{"compound": "ordered Ba₀.₅Sr₀.₅TiO₃", "space_group": "Pm", "system": "(001) plane strained biaxially by +2.4%", "method": "GGA-PBEsol", "conduction-band effective mass [m₀]": 0.65}